DFT results

| Crystal | Space group | System | Functional | Remark | eQV_zz/h (⁶⁷Zn) [MHz] | net spin within the atom's Voronoi cell [electrons] |
|---|---|---|---|---|---|---|
| Si | - | complex of a substitutional Zn impurity and a substitutional N impurity, charge 0, spin 1/2, about Cs symmetry, nucleus: Zn with 3 Si at 2.39 to 2.48 Å and 1 N at 2.40 Å, part of the defect, 2.48 Å from the atom with the most spin | r2SCAN on HSE06 geometries | - | -30.5 | 0.101 |
| monoclinic InGaZnO4 | P2/m | complex of a substitutional N impurity at the O site and a substitutional Li impurity at the Zn site, Ga and Zn ordered in rows, charge -1, spin 1/2, on the O site with 2 Ga and 2 Zn at a mean 2.03 Å, about Cs symmetry, nucleus: Zn with 1 N at 1.96 Å and 3 O at 1.98 to 2.05 Å, 1.96 Å from the atom with the most spin | PBEsol on HSE06 geometries | - | -15.3 | 0.010 |
| ZnO | - | substitutional As impurity at the Zn site, charge +2, spin 1/2, about C3v symmetry, nucleus: Zn with 4 O at 1.93 to 2.09 Å, 3.33 Å from the atom with the most spin, mean of 6 alike | PBEsol on HSE06 geometries | this charge is never the stable one | 23.8 | 0.009 |